{"compound": "MgLu2B6", "space_group": "#191", "system": "P6/mmm order with 33% unlike pairs", "method": "HSE06", "remark": "doubtful: it includes the strain energy of another functional's geometry", "E − E(P6/mmm order, 67% unlike pairs) [meV atom⁻¹]": 8.796}